Q: What does hybrid DFT (HSE06) give for Pt5GaP (P4/mmm) (-1.5% uniaxial strain along [110])?
A: The computed bandgap energy is 0.00 eV.